DFT (LDA) gives LaSeCl in Pnma, no. 62 (remark: doubtful: it includes the strain energy of another functional's geometry) a formation energy of -2.3 eV/atom. DFT-PBEsol gives PtCu2Ti in P4mm, no. 99 a formation energy of -0.3 eV/atom. DFT-PBEsol predicts that La3Sb2Se in P-3m1, no. 164 has a formation energy of -1.5 eV/atom. optB88-vdW gives CuSr2O2I in R-3m, no. 166 a formation energy of -2.4 eV/atom. AM05 predicts that AGGS in I-4, no. 82 has a formation energy of -0.4 eV/atom. DFT-PBEsol gives RhIr6Ti in Fm-3m, no. 225 a formation energy of -0.4 eV/atom. r2SCAN-L predicts that CuAgLaCa in F-43m, no. 216 has a formation energy of -0.2 eV/atom. DFT (r2SCAN) gives Ga4Se2Te3S in P1, no. 1 a formation energy of -0.5 eV/atom. AM05 gives AlNi2Nb in P4/mmm, no. 123 a formation energy of -0.5 eV/atom. DFT-PBEsol gives Ti3ReCo2 in P4/mmm a formation energy of -0.4 eV/atom. DFT (r2SCAN) gives half-Heusler BiPdSc in F-43m, no. 216 a formation energy of -0.9 eV/atom. PET-OMat-S (machine-learned potential) gives Al3NiCuRu in P3m1, no. 156 a formation energy of -0.5 eV/atom. hybrid DFT (HSE06) gives V2In2N in R-3m a formation energy of -0.5 eV/atom. DFT (LDA) gives Ga2Zn4ZrSc in P-6m2, no. 187 (remark: doubtful: it includes the strain energy of another functional's geometry) a formation energy of -0.3 eV/atom. r2SCAN+D3(BJ)-ATM predicts that monoclinic aluminum niobate (remark: doubtful: it includes the strain energy of another functional's geometry) has a formation energy of -3.1 eV/atom. DFT (LDA) gives CaLaAuCu in F-43m a formation energy of -0.5 eV/atom. PET-OMAD-S (machine-learned potential) predicts that Ta2TiSi2C5 in P3m1 has a formation energy of -0.1 eV/atom. DFT (r2SCAN) gives CsRbTeF6 in P3 a formation energy of -2.7 eV/atom. hybrid DFT (HSE06) gives Sc2InAlN4 in P4mm a formation energy of -1.2 eV/atom. SCAN+rVV10 gives Zn2CdMgTe4 in Amm2, no. 38 (remark: doubtful: it includes the strain energy of another functional's geometry) a formation energy of -0.5 eV/atom. MS0 predicts that AgLuSr2F8 in I4/mmm, no. 139 has a formation energy of -3.5 eV/atom. DFT-PBEsol predicts that AuHf3 in Pm-3n, no. 223 has a formation energy of -0.3 eV/atom. MACE-MPA-0 (machine-learned potential) gives Au2MgBa in R-3m, no. 166 a formation energy of -0.7 eV/atom. DFT (r2SCAN) predicts that ZnBa2O3 in Immm, no. 71 has a formation energy of -2.2 eV/atom.